[WC] MgY2SiO6 (I4/m) (remark: doubtful: it includes the strain energy of another functional's geometry): formation energy per atom = -3.31 eV/atom